Relaxed structures from a DFT study of an O vacancy near the interface of amorphous Al2O3 on ZnO(11-20)

They can include metastable forms and reference structures, such as a clean host or a free molecule. Learned potentials proposed many of the starting structures, and made any amorphous part.

A periodic cell (Al50O138Zn64, charge -2), relaxed in r2SCAN:
252
Lattice="11.2082 0 0 0 10.4233 0 0 0 24.4161" pbc="T T T"
Zn 7.543 2.729 0.269
O 3.932 7.185 0.487
O 9.674 1.768 0.563
O 7.545 4.676 0.602
Zn 3.821 5.191 0.626
O 7.562 10.098 0.569
Zn 9.556 10.231 0.593
O 1.865 4.639 0.736
O 1.98 9.844 0.733
O 3.796 2.103 0.836
Zn 1.885 2.658 0.82
O 9.469 7.315 0.823
Zn 1.988 7.932 0.786
Zn 7.634 7.992 0.839
Zn 3.72 0.097 0.962
Zn 9.296 5.295 0.962
O 6.745 2.116 2.131
Zn 6.651 5.215 2.216
Zn 6.734 0.159 2.308
Zn 10.35 2.528 2.261
O 10.409 4.527 2.339
O 4.741 4.659 2.258
O 6.681 7.212 2.327
Zn 4.826 7.816 2.266
O 4.888 9.807 2.309
O 10.385 9.784 2.317
Zn 1.042 10.399 2.336
O 1.038 1.964 2.369
Zn 4.897 2.697 2.408
O 1.125 7.191 2.413
Zn 10.48 7.831 2.442
Zn 1.033 5.24 2.478
Zn 7.615 2.618 3.848
O 3.911 1.951 3.92
O 9.472 1.952 3.908
O 7.584 4.591 3.87
O 3.909 7.192 3.885
O 2.034 9.794 3.948
O 7.616 9.781 3.867
Zn 2.03 2.553 3.986
O 2.03 4.533 3.983
Zn 3.881 5.216 3.951
Zn 9.462 5.155 3.996
O 9.482 7.135 3.973
Zn 2.048 7.822 4.034
Zn 7.617 7.795 3.962
Zn 3.913 10.391 3.961
Zn 9.484 10.398 3.963
O 6.71 1.93 5.478
Zn 10.428 2.531 5.539
O 4.822 4.536 5.54
Zn 6.695 5.16 5.529
O 4.847 9.734 5.548
Zn 6.714 10.372 5.53
O 1.093 1.916 5.588
Zn 4.841 2.556 5.559
O 10.434 4.509 5.571
Zn 1.093 5.142 5.619
O 1.099 7.122 5.607
O 6.697 7.137 5.565
Zn 10.437 7.749 5.588
Zn 4.831 7.758 5.552
O 10.432 9.729 5.557
Zn 1.093 10.362 5.586
Zn 7.648 2.503 7.114
O 7.642 4.482 7.125
O 7.653 9.709 7.133
O 3.906 1.893 7.16
O 9.519 1.88 7.17
Zn 2.036 2.519 7.207
O 2.029 4.497 7.23
Zn 3.896 5.126 7.176
Zn 9.512 5.103 7.211
O 3.893 7.104 7.165
O 9.51 7.082 7.19
Zn 2.022 7.726 7.239
Zn 7.649 7.733 7.184
O 2.03 9.705 7.195
Zn 3.9 10.336 7.162
Zn 9.521 10.324 7.206
Zn 6.704 5.111 8.725
O 6.744 1.846 8.759
Zn 4.882 2.494 8.751
Zn 10.458 2.471 8.781
O 4.836 4.473 8.797
O 10.447 4.452 8.838
O 6.717 7.082 8.793
Zn 4.853 7.711 8.769
Zn 10.432 7.703 8.795
O 4.853 9.688 8.763
O 10.442 9.68 8.847
Zn 1.093 10.326 8.805
Zn 6.734 10.281 8.772
O 1.13 1.885 8.858
Zn 1.106 5.091 8.859
O 1.102 7.076 8.884
Zn 7.695 2.501 10.327
O 7.63 4.467 10.335
O 9.548 1.781 10.421
O 3.98 1.861 10.385
Zn 2.121 2.492 10.438
Zn 3.921 5.099 10.404
Zn 9.505 5.052 10.45
O 9.475 7.043 10.394
O 3.952 7.074 10.417
Zn 2.107 7.713 10.437
O 7.667 9.571 10.358
O 2.021 9.68 10.412
Zn 3.898 10.29 10.358
O 2.043 4.485 10.503
Zn 7.524 7.578 10.539
Zn 9.521 10.204 10.507
Zn 10.618 2.357 11.931
Zn 6.808 5.357 11.94
O 4.902 9.616 11.929
O 6.78 1.784 12
Zn 4.891 2.478 12.012
Zn 5.162 7.529 11.957
Zn 10.465 7.601 11.962
Zn 6.767 10.173 11.998
O 1.285 1.786 12.136
O 10.504 4.327 12.076
O 4.908 4.476 12.08
Zn 1.158 10.224 12.114
Zn 1.142 5.082 12.175
O 1.198 7.134 12.222
O 10.467 9.58 12.23
O 7.932 4.18 13.104
O 9.183 6.493 13.12
O 8.001 9.278 13.223
O 2.602 9.432 13.246
O 3.72 1.6 13.348
O 9.277 1.566 13.4
Al 7.708 2.479 13.355
O 2.446 4.213 13.448
O 3.765 6.79 13.368
Al 4.031 5.039 13.547
Al 2.278 7.752 13.548
Al 4.136 10.29 13.46
Al 9.612 4.81 13.606
Al 2.166 2.4 13.699
Al 8.216 7.694 13.911
Al 9.537 10.025 13.877
O 0.578 2.87 14.38
O 0.149 5.568 14.37
O 5.475 10.021 14.491
O 11.054 0.254 14.609
O 6.737 2.035 14.761
Al 10.373 1.964 14.826
O 4.92 4.305 14.891
O 9.707 8.268 14.88
O 9.503 3.723 15.076
O 1.255 8.128 15.05
Al 11.03 7.091 15.168
Al 6.77 0.301 15.347
Al 1.302 4.382 15.251
O 7.448 7.208 15.388
O 8.541 0.072 15.5
O 2.413 0.395 15.738
Al 0.992 9.873 15.682
O 2.526 3.026 15.797
O 2.725 5.602 15.762
Al 6.107 3.226 15.905
Al 3.761 4.212 16.279
O 4.929 7.738 16.341
O 6.865 4.81 16.398
Al 6.208 6.473 16.515
O 10.18 1.849 16.61
Al 8.754 7.551 16.609
Al 10.06 3.604 16.75
O 10.268 6.618 16.699
Al 3.141 1.555 16.851
O 0.416 4.408 16.874
O 6.343 0 17.037
O 4.644 2.758 16.969
Al 3.423 6.807 16.997
Al 9.478 0.203 17.061
O 11.14 9.773 17.188
O 7.227 2.57 17.29
O 4.608 5.466 17.485
Al 5.017 9.165 17.603
O 8.849 8.904 17.744
O 1.733 6.894 17.758
O 3.944 0.124 17.86
Al 7.474 4.203 17.907
O 7.363 6.909 17.855
Al 0.222 5.941 18.002
O 9.204 4.355 18.129
Al 6.994 1.143 18.258
O 2.147 1.653 18.434
O 3.892 7.954 18.454
O 8.681 0.764 18.625
O 2.799 4.217 18.843
Al 11.072 9.053 18.83
Al 7.633 8.304 18.921
Al 4.537 4.504 19.016
Al 1.335 3.099 19.108
O 10.686 7.322 19.142
Al 2.818 0.187 19.194
O 6.298 4.15 19.224
Al 2.367 7.722 19.186
O 6.146 9.232 19.166
O 1.613 9.298 19.312
O 10.888 2.409 19.415
O 0.388 4.773 19.4
Al 9.975 3.966 19.76
O 6.273 1.502 19.943
Al 9.685 1.279 20.091
O 10.379 9.965 20.189
O 8.631 2.8 20.284
O 2.193 6.673 20.499
O 8.155 7.802 20.507
Al 5.681 10.315 20.504
Al 6.968 3.138 20.577
Al 2.368 4.849 20.681
Al 9.785 6.987 20.666
O 3.886 10.35 20.669
O 4.228 4.765 20.758
O 1.821 3.086 20.862
O 9.46 5.252 20.901
O 6.872 4.425 21.805
O 11.039 7.653 21.766
O 6.641 9.689 21.843
O 1.366 0.218 22.024
O 10.115 1.192 21.96
Al 10.874 9.955 21.954
Al 5.286 5.122 22.116
O 5.453 6.884 22.126
Al 7.101 7.825 22.132
Al 1.652 2.023 22.204
Al 1.599 7.116 22.164
O 1.838 5.293 22.363
Al 3.111 10.15 22.369
Al 8.65 4.972 22.54
O 2.921 8.309 22.52
O 3.294 1.614 22.723
O 8.49 6.828 22.754
O 8.767 3.301 23.057
Al 10.109 2.293 23.356
Al 4.573 7.959 23.408
O 10.164 9.247 23.428
O 0.653 2.842 23.457
O 4.607 4.2 23.481
O 6.125 1.61 23.571
O 10.287 5.337 23.579
Al 10.232 7.388 23.559
O 4.513 9.84 23.562
Al 6.354 10.201 23.612
Al 4.558 2.425 23.671
Al 0.829 5.066 23.762
O 6.389 8.275 23.804
O 0.871 6.996 23.91

A periodic cell (Al50O138Zn64, charge +2), relaxed in r2SCAN:
252
Lattice="11.2082 0 0 0 10.4233 0 0 0 24.4161" pbc="T T T"
Zn 7.514 2.7 0.245
O 3.916 7.163 0.515
O 9.679 1.745 0.578
Zn 3.807 5.165 0.615
O 7.559 10.063 0.592
Zn 9.551 10.211 0.586
O 1.856 4.607 0.748
O 7.546 4.615 0.667
Zn 1.86 2.618 0.794
O 9.466 7.274 0.849
Zn 1.968 7.911 0.761
Zn 7.639 7.944 0.824
O 1.98 9.815 0.785
Zn 3.723 0.075 0.94
O 3.774 2.081 0.853
Zn 9.299 5.248 0.948
O 6.719 2.093 2.173
Zn 10.341 2.527 2.246
Zn 6.631 5.212 2.22
Zn 4.815 7.811 2.237
Zn 6.721 0.139 2.295
O 4.725 4.656 2.276
O 6.668 7.205 2.341
O 4.872 9.801 2.33
O 10.376 9.777 2.337
Zn 1.025 10.402 2.337
O 1.03 1.965 2.385
Zn 4.878 2.692 2.39
O 10.406 4.521 2.369
O 1.117 7.182 2.427
Zn 10.479 7.823 2.426
Zn 1.032 5.232 2.455
Zn 7.615 2.635 3.825
O 3.901 1.974 3.941
O 9.471 1.972 3.924
O 7.585 4.604 3.89
Zn 3.868 5.238 3.936
O 3.902 7.213 3.893
Zn 7.622 7.818 3.925
O 7.611 9.8 3.888
Zn 3.9 10.415 3.941
Zn 9.477 10.421 3.946
Zn 2.024 2.578 3.966
O 2.023 4.557 3.995
Zn 9.457 5.177 3.981
O 9.481 7.157 3.994
Zn 2.042 7.847 4.004
O 2.027 9.815 3.972
Zn 6.705 0.002 5.509
O 6.711 1.978 5.491
Zn 4.843 2.603 5.54
Zn 10.433 2.581 5.521
O 4.817 4.581 5.547
Zn 6.685 5.197 5.504
O 6.688 7.173 5.545
Zn 4.833 7.813 5.514
O 1.092 1.962 5.597
O 10.434 4.558 5.581
Zn 1.09 5.188 5.601
O 1.101 7.168 5.612
Zn 10.443 7.796 5.568
O 4.844 9.786 5.553
O 10.427 9.773 5.565
Zn 1.083 10.411 5.574
Zn 7.666 2.585 7.085
O 7.644 4.562 7.121
Zn 7.645 7.797 7.096
O 7.643 9.767 7.136
Zn 3.901 10.409 7.143
O 9.524 1.944 7.175
O 3.92 1.962 7.167
Zn 2.049 2.578 7.189
O 2.046 4.553 7.213
Zn 3.901 5.197 7.162
Zn 9.516 5.172 7.196
O 3.932 7.173 7.165
O 9.503 7.157 7.204
Zn 2.07 7.799 7.189
O 2.039 9.772 7.19
Zn 9.513 10.392 7.186
O 6.743 1.96 8.739
Zn 4.88 2.606 8.739
Zn 6.709 5.171 8.708
Zn 10.55 7.777 8.725
Zn 6.703 10.417 8.724
Zn 10.486 2.55 8.761
O 10.459 4.524 8.816
O 4.841 4.583 8.809
Zn 1.121 5.133 8.831
O 1.164 7.117 8.826
O 6.719 7.154 8.79
Zn 4.849 7.81 8.765
O 10.458 9.745 8.815
O 4.848 9.777 8.771
Zn 1.111 10.405 8.793
O 1.153 1.957 8.855
Zn 7.956 7.883 10.02
Zn 3.869 0.031 10.321
Zn 7.745 2.49 10.307
O 7.681 4.512 10.29
O 7.706 9.749 10.31
O 9.605 1.884 10.423
O 3.978 1.999 10.378
Zn 3.897 5.162 10.412
O 3.922 7.148 10.398
O 9.64 7.087 10.37
Zn 2.006 7.763 10.434
O 2.039 9.728 10.392
Zn 2.096 2.573 10.468
O 2.031 4.565 10.493
Zn 9.564 5.09 10.465
Zn 9.609 10.329 10.495
O 4.881 9.835 11.932
O 6.782 1.803 11.977
Zn 10.659 2.4 11.992
Zn 4.88 2.469 12.045
Zn 6.811 4.798 11.957
Zn 4.407 8.002 12.031
Zn 6.788 10.168 12.019
O 1.322 1.806 12.143
O 10.493 4.369 12.084
O 4.915 4.581 12.094
Zn 10.397 7.626 12.099
O 10.492 9.637 12.141
Zn 1.183 10.259 12.119
Zn 1.126 5.112 12.196
O 1.163 7.17 12.234
O 8.894 6.396 13.02
O 7.981 4.012 13.165
O 8 9.208 13.173
O 2.667 9.364 13.171
O 9.304 1.488 13.398
O 3.736 1.657 13.387
Al 7.73 2.33 13.4
O 2.446 4.231 13.399
O 3.712 6.816 13.402
Al 9.587 4.804 13.639
Al 4.002 5.064 13.611
Al 2.198 7.744 13.618
Al 4.084 10.37 13.614
Al 2.177 2.435 13.772
Al 9.6 9.994 13.821
Al 8.296 7.696 14.01
O 0.543 2.906 14.331
O 0.113 5.61 14.357
O 9.935 8.241 14.493
O 5.484 9.94 14.491
O 11.115 0.254 14.579
O 6.744 1.927 14.785
Al 10.391 1.942 14.83
O 4.94 4.272 14.873
O 9.511 3.702 15.097
O 1.32 8.137 15.132
Al 11.075 7.122 15.215
Al 1.264 4.393 15.256
Al 6.791 0.191 15.376
O 7.573 7.208 15.513
O 8.571 10.34 15.48
O 2.491 0.378 15.601
O 2.506 3.002 15.721
O 2.743 5.572 15.707
Al 1.017 9.893 15.704
Al 6.123 3.163 15.909
Al 3.76 4.16 16.269
O 4.958 7.685 16.334
O 6.88 4.767 16.406
O 10.163 1.793 16.593
Al 6.201 6.413 16.567
O 10.279 6.64 16.695
Al 3.166 1.499 16.824
Al 10.05 3.552 16.776
O 4.631 2.681 16.897
O 0.397 4.398 16.863
Al 8.697 7.343 16.898
Al 3.432 6.768 16.993
Al 9.464 0.137 17.064
O 6.355 10.36 17.06
O 11.131 9.725 17.171
O 7.219 2.519 17.297
O 4.607 5.41 17.466
Al 5.018 9.114 17.62
O 1.745 6.837 17.744
O 3.913 0.057 17.818
O 8.84 8.821 17.828
Al 7.464 4.144 17.933
Al 0.243 5.899 18.028
O 7.311 6.822 17.986
O 9.198 4.344 18.132
Al 6.99 1.098 18.281
O 2.13 1.6 18.372
O 3.897 7.894 18.442
O 8.68 0.715 18.618
O 2.804 4.155 18.808
Al 11.059 9.012 18.837
Al 4.523 4.488 19.037
Al 7.593 8.288 19.018
Al 1.341 3.039 19.102
O 10.68 7.268 19.141
Al 2.806 0.149 19.177
O 6.272 4.096 19.229
Al 2.369 7.681 19.181
O 6.111 9.203 19.199
O 1.606 9.254 19.285
O 10.879 2.373 19.388
O 0.404 4.725 19.41
Al 9.977 3.93 19.77
O 6.269 1.461 19.957
Al 9.684 1.242 20.09
O 10.376 9.928 20.194
O 8.624 2.768 20.273
O 2.169 6.64 20.494
Al 5.66 10.29 20.537
Al 6.96 3.098 20.588
O 8.158 7.771 20.57
Al 2.334 4.811 20.678
Al 9.789 6.95 20.677
O 3.862 10.323 20.662
O 1.822 3.031 20.85
O 4.197 4.748 20.765
O 9.46 5.218 20.91
O 6.855 4.389 21.811
O 11.026 7.621 21.78
O 6.622 9.655 21.869
O 1.354 0.176 22.037
O 10.114 1.165 21.963
Al 10.862 9.919 21.964
Al 5.267 5.091 22.118
Al 1.641 1.98 22.203
O 5.441 6.85 22.154
Al 1.587 7.079 22.163
Al 7.088 7.783 22.171
O 1.821 5.255 22.362
Al 3.096 10.113 22.364
Al 8.634 4.934 22.534
O 2.906 8.271 22.538
O 3.28 1.577 22.738
O 8.465 6.775 22.808
O 8.745 3.266 23.072
Al 10.099 2.265 23.359
Al 4.554 7.926 23.417
O 10.155 9.211 23.447
O 0.653 2.807 23.47
O 4.599 4.172 23.497
O 6.108 1.576 23.618
O 10.279 5.289 23.595
Al 10.221 7.349 23.569
O 4.495 9.809 23.574
Al 6.342 10.166 23.63
Al 4.538 2.397 23.679
Al 0.822 5.025 23.761
O 6.366 8.247 23.838
O 0.858 6.954 23.922

A periodic cell (Al50O138Zn64, charge -1, net moment 1 μB), relaxed in r2SCAN:
252
Lattice="11.2082 0 0 0 10.4233 0 0 0 24.4161" pbc="T T T"
Zn 7.534 2.724 0.268
O 3.931 7.183 0.499
O 9.679 1.761 0.573
O 7.543 4.654 0.647
Zn 3.821 5.187 0.625
O 7.562 10.088 0.581
Zn 9.556 10.226 0.591
O 1.865 4.636 0.745
O 3.788 2.103 0.843
Zn 1.875 2.65 0.812
O 9.469 7.305 0.829
Zn 1.984 7.93 0.782
Zn 7.635 7.974 0.833
O 1.982 9.838 0.763
Zn 3.723 0.096 0.954
Zn 9.299 5.281 0.95
O 6.735 2.109 2.155
Zn 6.642 5.218 2.236
Zn 6.73 0.152 2.308
Zn 10.346 2.531 2.261
O 10.406 4.529 2.349
O 4.733 4.662 2.27
O 6.678 7.215 2.336
Zn 4.823 7.819 2.262
O 4.88 9.809 2.319
O 10.38 9.784 2.327
Zn 1.034 10.405 2.345
O 1.036 1.97 2.377
Zn 4.89 2.699 2.407
O 1.123 7.192 2.421
Zn 10.478 7.83 2.437
Zn 1.031 5.241 2.475
O 3.905 1.961 3.929
O 9.47 1.959 3.915
Zn 7.612 2.624 3.852
O 7.581 4.596 3.889
O 3.906 7.201 3.889
O 7.611 9.789 3.878
Zn 2.026 2.564 3.987
O 2.023 4.544 3.991
Zn 3.873 5.226 3.954
Zn 9.457 5.163 3.996
O 9.481 7.144 3.978
Zn 2.045 7.832 4.033
Zn 7.617 7.803 3.963
O 2.028 9.803 3.962
Zn 3.906 10.4 3.96
Zn 9.478 10.406 3.964
O 6.706 1.94 5.486
Zn 10.426 2.545 5.542
O 4.816 4.548 5.543
Zn 6.689 5.173 5.538
O 4.841 9.748 5.549
Zn 6.707 10.383 5.535
O 1.09 1.93 5.593
Zn 4.839 2.569 5.562
O 10.43 4.522 5.574
Zn 1.085 5.157 5.623
O 1.097 7.136 5.61
O 6.694 7.149 5.567
Zn 4.83 7.772 5.551
Zn 10.434 7.762 5.588
O 10.427 9.742 5.561
Zn 1.086 10.376 5.592
Zn 7.648 2.514 7.121
O 7.639 4.492 7.125
O 7.649 9.722 7.132
O 3.904 1.906 7.159
O 9.519 1.893 7.171
Zn 2.035 2.533 7.214
O 2.025 4.511 7.227
Zn 3.891 5.14 7.18
Zn 9.506 5.116 7.214
O 3.889 7.117 7.16
O 9.507 7.094 7.187
Zn 2.02 7.74 7.243
Zn 7.647 7.745 7.188
O 2.025 9.72 7.195
Zn 3.895 10.35 7.164
Zn 9.514 10.337 7.211
Zn 6.701 5.12 8.73
O 6.743 1.851 8.756
Zn 4.883 2.501 8.755
Zn 10.457 2.482 8.789
O 4.833 4.481 8.789
O 10.445 4.462 8.83
O 6.713 7.09 8.786
Zn 4.851 7.72 8.769
Zn 10.426 7.713 8.8
O 4.849 9.697 8.755
O 10.439 9.691 8.84
Zn 1.089 10.338 8.811
Zn 6.731 10.286 8.78
O 1.131 1.897 8.857
Zn 1.102 5.101 8.863
O 1.097 7.086 8.877
Zn 7.698 2.496 10.333
O 7.635 4.461 10.318
O 9.554 1.784 10.419
O 3.979 1.866 10.378
Zn 3.92 5.1 10.405
O 9.472 7.048 10.387
O 3.941 7.074 10.398
Zn 2.099 7.719 10.441
O 7.668 9.574 10.354
O 2.019 9.685 10.405
Zn 3.896 10.295 10.359
Zn 2.119 2.495 10.453
O 2.04 4.488 10.493
Zn 9.504 5.057 10.454
Zn 7.515 7.579 10.55
Zn 9.52 10.205 10.514
Zn 10.622 2.355 11.943
Zn 6.812 5.345 11.93
Zn 5.15 7.532 11.944
O 4.902 9.614 11.915
O 6.78 1.777 11.992
Zn 4.892 2.474 12.016
Zn 10.458 7.597 11.969
Zn 6.768 10.164 12.01
O 1.29 1.786 12.138
O 10.504 4.328 12.064
O 4.91 4.474 12.068
Zn 1.163 10.227 12.121
Zn 1.143 5.079 12.18
O 1.196 7.134 12.212
O 10.474 9.58 12.215
O 7.934 4.169 13.087
O 9.165 6.485 13.101
O 8.014 9.267 13.21
O 2.609 9.425 13.232
O 3.725 1.594 13.342
O 3.767 6.787 13.35
O 9.279 1.56 13.392
Al 7.71 2.471 13.352
O 2.449 4.21 13.435
Al 4.032 5.036 13.54
Al 2.281 7.748 13.543
Al 4.14 10.286 13.456
Al 9.61 4.808 13.6
Al 2.175 2.395 13.727
Al 8.234 7.694 13.921
Al 9.546 10.019 13.873
O 0.571 2.876 14.366
O 0.147 5.574 14.357
O 5.494 10.012 14.467
O 11.064 0.254 14.597
O 6.74 2.028 14.757
Al 10.374 1.962 14.821
O 4.925 4.299 14.878
O 9.728 8.268 14.856
O 1.268 8.127 15.048
O 9.499 3.723 15.068
Al 1.299 4.386 15.24
Al 11.042 7.093 15.171
Al 6.776 0.294 15.344
O 7.462 7.207 15.394
O 8.548 0.062 15.495
O 2.419 0.401 15.715
O 2.728 5.599 15.749
Al 0.998 9.874 15.677
O 2.53 3.019 15.765
Al 6.109 3.219 15.899
Al 3.763 4.207 16.264
O 4.934 7.732 16.336
O 6.866 4.805 16.393
Al 6.212 6.468 16.515
O 10.181 1.847 16.602
Al 8.754 7.536 16.629
Al 10.061 3.603 16.742
O 10.273 6.618 16.695
Al 3.146 1.549 16.843
O 0.418 4.408 16.862
O 4.639 2.753 16.957
Al 3.427 6.802 16.992
O 6.345 10.414 17.032
Al 9.481 0.201 17.058
O 11.146 9.772 17.183
O 7.222 2.562 17.287
O 4.607 5.457 17.477
Al 5.021 9.156 17.602
O 3.943 0.114 17.85
O 1.74 6.887 17.752
O 8.857 8.899 17.751
Al 7.474 4.195 17.902
O 7.366 6.904 17.86
Al 0.23 5.935 17.997
O 9.204 4.348 18.124
Al 6.995 1.134 18.255
O 2.152 1.65 18.427
O 3.898 7.945 18.453
O 8.684 0.761 18.622
O 2.8 4.213 18.848
Al 11.075 9.054 18.827
Al 7.637 8.301 18.928
Al 4.537 4.502 19.013
Al 1.337 3.092 19.11
O 10.695 7.32 19.137
Al 2.82 0.183 19.186
O 6.299 4.146 19.22
Al 2.37 7.716 19.183
O 6.151 9.23 19.167
O 1.616 9.293 19.31
O 10.891 2.401 19.416
O 0.387 4.766 19.392
Al 9.977 3.959 19.753
O 6.276 1.497 19.942
Al 9.686 1.275 20.091
O 10.382 9.961 20.192
O 8.635 2.797 20.291
O 2.193 6.669 20.498
O 8.161 7.796 20.515
Al 5.684 10.31 20.504
Al 6.969 3.133 20.568
Al 2.374 4.843 20.683
Al 9.795 6.982 20.654
O 3.887 10.347 20.667
O 4.233 4.757 20.76
O 1.819 3.082 20.866
O 9.465 5.25 20.896
O 6.874 4.415 21.806
O 11.037 7.642 21.771
O 6.638 9.684 21.85
O 1.367 0.211 22.033
O 10.117 1.19 21.968
Al 10.873 9.953 21.957
Al 5.289 5.114 22.116
O 5.452 6.876 22.136
Al 7.101 7.817 22.135
Al 1.652 2.016 22.205
Al 1.601 7.111 22.162
O 1.848 5.29 22.369
Al 3.114 10.145 22.362
Al 8.651 4.965 22.523
O 2.922 8.304 22.528
O 3.295 1.609 22.728
O 8.48 6.813 22.77
O 8.767 3.305 23.078
Al 10.109 2.29 23.363
Al 4.571 7.953 23.411
O 10.164 9.239 23.433
O 0.659 2.831 23.47
O 4.613 4.197 23.49
O 6.124 1.603 23.596
O 10.292 5.332 23.581
Al 10.23 7.378 23.557
O 4.51 9.836 23.57
Al 6.354 10.193 23.618
Al 4.556 2.421 23.676
Al 0.836 5.066 23.763
O 6.386 8.271 23.812
O 0.873 6.992 23.914
